Formula & Space group & System & Theory & Remark & Result \\
\hline
FeRh₅Ga₄(110) & P4/mmm & 8.4 Å thin film & DFT-r2SCAN & - & surface formation energy 1.55 J m⁻² \\
HfPdSi & Pnma & Nb substituting for Hf, 1 in 8 & DFT-PBEsol & - & theoretical E_LUMO − E_HOMO 0.000 eV \\
W3MoS6Se2 & P-6m2 & - & DFT-HSE06 & - & theoretical largest spacing between adjacent energy levels near the Fermi level 0.618 eV; theoretical E_LUMO − E_HOMO 0.618 eV \\
ordered ScTe₀.₅Se₀.₅ & P6̄m2 & neutral Te vacancy, 36-atom supercell, elemental reference states & DFT-r2SCAN & - & ΔEf 3.99 eV \\
Ca₃Pd₂As₄ & C2/m & - & DFT-PBEsol & - & density of states N(E) averaged over approximately EF ± 0.2 eV 0.312 states/eV per atom \\
Mo6GaSi & Pm-3 & In substituting for Si, 1 in 4 & N12 & doubtful: it includes the strain energy of another functional's geometry & substitution energy E_sub 2.40 eV \\
MgSc₂CSb & P2/m & C-site Si, substituted fraction x = 1/6 & DFT-r2SCAN & - & lattice parameter along the a axis 4.402 Å; b-axis length 4.651 Å; c lattice constant 4.641 Å; avg. dopant–NN distance (6 neighbors) 2.457 Å; change in cell volume per atom 5.076 % \\
Nb11Mo & C2/m & neutral Nb vacancy (site 4 of 5), 36-atom cell & DFT-r2SCAN & doubtful: the result may have an error that comes from the set-up or the analysis & average outward movement of the atoms coordinating the defect site -0.049 Å \\